Computed values

SiC (P63mc, no. 186), Si-site Ni impurity at the basal 30° Shockley partial dislocation with C core, 4H polytype, Burgers vector 1/3⟨1-100⟩, line along ⟨11-20⟩, glide plane (0001), core structure: glide set, with its core atoms paired along the line, one defect per 12.3 Å of line by HSE06 on r2SCAN geometries (remark: the same calculation in r2SCAN missed its lab check in Si) → binding energy to the dislocation (positive if they attract, charge -1) 1.26 eV, binding energy to the dislocation (positive if they attract, charge 0) 1.61 eV